DFT results

Task: estimate the r2SCAN+rVV10//rev-vdW-DF2 result for SiOC(CH<sub>3</sub>)(CHC(CH<sub>3</sub>)(O))* → acac* + Si* on the Mo(321) surface (acac: acetylacetonate) (remark: not checked against measurements).
Answer: surface reaction energy ΔE, each adsorbate in its own cell -0.75 eV

Q: What does r2SCAN+rVV10//rev-vdW-DF2 give for the reaction RuO(MeCp)* → Ru(MeCp)* + O* on Ru(0001) (remark: this method puts whole depositions too far uphill)?
A: The surface reaction energy ΔE, each adsorbate in its own cell is -0.69 eV.